{"compound": "indium tin fluoride (In2SnF6)", "space_group": "C2/m", "method": "r2SCAN", "formation energy from the elements [eV atom⁻¹]": -2.36}
{"compound": "Mo-Cu compound MoCu", "space_group": "Pm-3m", "method": "r2SCAN", "average volume per atom [Å^3/atom]": 13.6}